Calculated properties

## Cs₅AgO₂Te (P4/mmm, no. 123), neutral missing O atom (V_O), 36-atom cell, chemical potentials of the pure elements
HSE06 results
remark: doubtful: it includes the strain energy of another functional's geometry
formation energy: 3.23 eV

## Ti₄NbAl₁₁ (P4mm, no. 99), neutral missing Al atom (V_Al) (site 4 of 7), 64-atom cell, chemical potentials of the pure elements
PBEsol results
formation energy: 2.42 eV

## Hf3TiO8 (P-43m), neutral Ti interstitial, 24-atom cell, from the pure elements
HSE06 results
formation energy: 2.27 eV

## Au₅AgGa₂ (I4/mcm, no. 140), neutral missing Au atom (V_Au) (6-fold site), 32-atom cell, chemical potentials of the pure elements
MS-PBEl results
remark: doubtful: it includes the strain energy of another functional's geometry
formation energy: 0.25 eV

## Al₄Hf₂ZrC₆ (R3̄m, no. 166), neutral missing Zr atom (V_Zr), 52-atom cell, chemical potentials of the pure elements
r2SCAN results
formation energy: 9.83 eV

## BaCu₂GeS₄ (P3₁21, no. 152), neutral missing Cu atom (V_Cu), 24-atom cell, chemical potentials of the pure elements
PBEsol results
formation energy: 0.88 eV

## TaNb2WP4 (Pmm2), neutral Nb vacancy (site 1 of 2), 32-atom cell, from the pure elements
PET-MAD-S 1.6 (machine-learned potential) results
formation energy: 2.98 eV

## CoNi (Pmmn, no. 59), neutral missing Co atom (V_Co) (next to 5 Co and 7 Ni), Ni-rich environment, 24 atoms per supercell
rMS-RPBEl results
remark: doubtful: it includes the strain energy of another functional's geometry
formation energy: 1.87 eV

## Ga₅AlN₆ (Pm, no. 6), neutral missing N atom (V_N) (site 6 of 6), 24-atom cell, chemical potentials of the pure elements
SOGGA results
formation energy: 3.51 eV

## Ni₂Mo₃O₈ (P6₃mc, no. 186), neutral missing O atom (V_O) (next to 3 Mo), 26-atom cell, chemical potentials of the pure elements
HSE06 results
formation energy: 4.65 eV

## NaAg2SbBr6 (R3), neutral Ag vacancy (site 1 of 2), 30-atom cell, from the pure elements
PET-OMat-S+D3(BJ) (machine-learned potential) results
formation energy: 0.55 eV

## RuAgBi₂O₆ (R3, no. 146), neutral Cu in an interstitial position (Cuᵢ), 30-atom cell, chemical potentials of the pure elements
r2SCAN results
formation energy: 0.87 eV

## Ca₃Y₃AgS₈ (R3̄m, no. 166), neutral Ag self-interstitial (Agᵢ), 30-atom cell, chemical potentials of the pure elements
r2SCAN results
formation energy: 0.08 eV

## TaMo₂N₃ (P3̄1m, no. 162), neutral missing N atom (V_N), 36-atom cell, chemical potentials of the pure elements
r²SCAN+SOC results
formation energy: 2.25 eV

## TaMoCN (P3m1), neutral Mo vacancy (site 2 of 2), 32-atom cell, from the pure elements
PET-OMAD-S (machine-learned potential) results
formation energy: 3.46 eV

## Ga₇AlAs₂Sb₆ (Pm, no. 6), neutral missing Sb atom (V_Sb) (site 2 of 6), 32-atom cell, chemical potentials of the pure elements
HSE06 results
remark: doubtful: it includes the strain energy of another functional's geometry
formation energy: 2.99 eV

## Ti8Sn (I4/mmm), neutral Sn-on-Ti antisite (next to 1 Sn and 11 Ti), 27-atom cell, Ti-rich
AM05 results
remark: doubtful: it includes the strain energy of another functional's geometry
formation energy: 0.14 eV

## Ag2CuSn (P4/mmm), neutral Cu-on-Sn antisite, 32-atom cell, from the pure elements
optB88-vdW results
remark: doubtful: it includes the strain energy of another functional's geometry
formation energy: -0.52 eV

## Mg14CrGa (P-6m2), neutral Mg vacancy (next to 2 Ga and 10 Mg), 32-atom cell, from the pure elements
PBEsol results
remark: doubtful
formation energy: 0.93 eV

## ZrF₄ (zirconium fluoride), neutral missing Zr atom (V_Zr) in a sheet, Zr-rich environment, 40 atoms per supercell
r2SCAN results
remark: doubtful: it includes the strain energy of another functional's geometry
formation energy: 23.00 eV

## ordered Nb₃Al₀.₅Ga₀.₅ (Pm3̄, no. 200), neutral missing Nb atom (V_Nb), 32-atom cell, chemical potentials of the pure elements
PET-MAD-S 1.6 (machine-learned potential) results
formation energy: 2.34 eV

## Sr2MgPoO6 (C2/m), neutral Sr vacancy, 30-atom cell, from the pure elements
WC results
remark: doubtful: it includes the strain energy of another functional's geometry
formation energy: 9.96 eV

## ordered Cd₀.₃₇₅Zn₀.₆₂₅Te (R3m, no. 160), neutral antisite Cd on the Zn sublattice (Cd_Zn) (site 5 of 5), 48-atom cell, chemical potentials of the pure elements
PET-OMat-S+D3(BJ) (machine-learned potential) results
formation energy: 0.04 eV

## GeBrAt (P3m1, no. 156), neutral missing Ge atom (V_Ge), 27-atom cell, chemical potentials of the pure elements
r2SCAN results
remark: doubtful: it includes the strain energy of another functional's geometry
formation energy: 1.18 eV

## La₃Zn₈In₃ (C2/m, no. 12), neutral O in an interstitial position (Oᵢ), 28-atom cell, chemical potentials of the pure elements
r2SCAN results
formation energy: -3.06 eV

## Na₂HgBr₄ (Cmmm, no. 65), neutral missing Br atom (V_Br) (4-fold site), 28-atom cell, chemical potentials of the pure elements
MACE-MPA-0 (machine-learned potential) results
formation energy: 1.51 eV

## Mo15Co (Pm-3m), neutral Co-on-Mo antisite (site 1 of 4), 32-atom cell, Mo-rich
MACE-MPA-0 (machine-learned potential) results
formation energy: -0.17 eV

## NiAuIn₄ (P4/mmm, no. 123), neutral missing Ni atom (V_Ni), 24-atom cell, chemical potentials of the pure elements
AM05 results
remark: doubtful: it includes the strain energy of another functional's geometry
formation energy: 0.74 eV

## Zr₄CoCu₃ (Pmm2, no. 25), neutral missing Zr atom (V_Zr) (next to 7 Cu), 32-atom cell, chemical potentials of the pure elements
PBEsol results
formation energy: 2.86 eV

## TaNb₂N₃ (Imm2, no. 44), neutral missing N atom (V_N) (site 2 of 4), 24-atom cell, chemical potentials of the pure elements
HSE06 results
remark: doubtful: it includes the strain energy of another functional's geometry
formation energy: 5.05 eV

## MgRh₂BiO₆ (R3, no. 146), neutral missing O atom (V_O) (3-fold site), 40-atom cell, chemical potentials of the pure elements
SevenNet-0 (machine-learned potential) results
formation energy: 2.46 eV

## Sr₂AlBiO₆ (P2₁/c, no. 14), neutral missing O atom (V_O) (site 2 of 3), 40-atom cell, chemical potentials of the pure elements
HSE06 results
formation energy: 1.83 eV